First-principles data

1. NiCoO2 [R-3m], +1.2% biaxial strain in the (0001) plane: MACE-MPA-0 (machine-learned potential) lowest optical phonon at the zone centre (negative if imaginary) 135.7 cm⁻¹
2. Al2In3N8Sc3 [#10], uniaxial [010] strain of -3%, laterally clamped: DFT-r2SCAN mean distance to the nearest neighbour 2.156 Å, shortest distance from Al to its first shell of neighbours 2.093 Å, longest distance from Al to its first shell of neighbours 2.208 Å
3. Ta4GaZnC2 [P-6m2]: PET-OMat-S (machine-learned potential) formation energy -0.48 eV/atom
4. Zr3C2P [P63/mmc]: DFT-HSE06 formation energy -1.20 eV/atom
5. AsFe2PTe2 [#2]: MACE-MPA-0 (machine-learned potential) volume 17.1 Å³/atom
6. Mo4TaW [#65], (010) plane strained biaxially by -3%, remaining dimensions unchanged: PET-OMat-S (machine-learned potential) energy relative to the unstrained cell 58.11 meV/atom, mean in-plane stress, positive in tension -20.70 GPa
7. GeNb3C3Sn [Pmm2]: r2SCAN+rVV10 (remark: without LO-TO splitting) highest zone-center phonon 668 cm-1
8. Al3As2GaP2 [#38], under uniaxial strain of +0.8% in the [100] direction: PET-OMAD-S (machine-learned potential) energy relative to the unstrained cell 0.451 meV/atom, uniaxial stress, positive in tension 0.835 GPa
9. MgTi2W [#123]: optB88-vdW formation energy 0.02 eV/atom
10. AsFeS [#14]: DFT-PBEsol (remark: without LO-TO splitting) highest zone-center phonon 471 cm-1
11. CHf2Ru6 [#225]: DFT-HSE06 density of states within about 0.2 eV of the Fermi level 0.492 states/eV per atom
12. AuTi [#123]: DFT-r2SCAN lattice constant a 2.864 Å, lattice constant c 4.054 Å, density 12.23 g/cm³, mean distance to the nearest neighbour 2.864 Å